First-principles data

formula  space group  system  functional  remark  ³¹P Fermi contact hyperfine constant [MHz]  axial hyperfine parameter b of phosphorus-31 (with A∥ = a + 2b) [MHz]
GaN  -  P_N-H_i complex, charge 0, spin 1/2, about Cs symmetry, nucleus: P with 1 H at 1.69 Å and 4 Ga at 2.22 to 2.27 Å, part of the defect, 1.69 Å from the atom with the most spin  HSE06  this charge is never the stable one; the isotropic part lacks core polarization  290  29.3
beta-Si3N4  P63/m  P on Si's site next to a vacancy of N, charge -1, spin 1/2, on the N site with 3 Si at a mean 1.74 Å, about C1 symmetry, nucleus: P with 3 N at 1.74 to 1.78 Å, part of the defect and with the most spin  PBEsol on HSE06 geometries  this charge is never the stable one; the isotropic part lacks core polarization; in a test radical the isotropic part was over 25% off the all-electron value  -109  47.3
alpha-quartz SiO2  -  P_Si defect, charge 0, spin 1/2, about C2 symmetry, nucleus: P with 4 O at 1.59 to 1.67 Å, part of the defect and with the most spin  DD-PBE0 on HSE06 geometries  this charge is never the stable one; the isotropic part lacks core polarization  3209  146
InP  -  V_In-V_P complex, charge +1, spin 1/2, about Cs symmetry, nucleus: P with 3 In at 2.51 to 2.53 Å, 3.98 Å from the atom with the most spin, mean of 2 alike  DD-PBE0 on HSE06 geometries  the isotropic part lacks core polarization  69.3  9.98
4H-SiC  -  P_Si-N_i complex, 4H polytype, charge +1, spin 1/2, on the quasi-cubic site of Si, about C1 symmetry, nucleus: P with 4 C at 1.73 to 1.82 Å, part of the defect, 1.73 Å from the atom with the most spin  r2SCAN on HSE06 geometries  the isotropic part lacks core polarization  -74.3  -3.79
GaP  -  V_Ga defect, charge -1, spin 1, about C3v symmetry, nucleus: P with 4 Ga at 2.36 to 2.37 Å, 3.91 Å from the atom with the most spin, mean of 3 alike  HSE06  the isotropic part lacks core polarization  9.98  5.82
sinoite (Si2N2O)  -  P_Si-H_i complex, charge +1, spin 1/2, about C1 symmetry, nucleus: P with 1 O at 1.55 Å and 3 N at 1.64 Å, part of the defect, 3.09 Å from the atom with the most spin  r2SCAN on HSE06 geometries  this charge is never the stable one; the isotropic part lacks core polarization  0.14  1.26
MgO  Fm-3m  P on O's site, charge 0, spin 1/2, about D3d symmetry, nucleus: P with 6 Mg at 2.31 Å, part of the defect and with the most spin  HSE06  the isotropic part lacks core polarization  3.60  255